formula  case  method  remark  arithmetic mean of the Br-Hf ICOHP over added Br atoms bonded to 1 Hf [eV]  mean bromine–hafnium bond order (ICOBI) for added bromine bound to 1 Hf
initially clean amorphous HfO₂ after adsorption of 10.0 HBr/nm²  surface unit cell of 1.20 nm²  r2SCAN+rVV10  a rebuilt layer, which a real surface needn't reach; from a provisional projection; one patch of a glass that a learned potential made  -4.42  0.85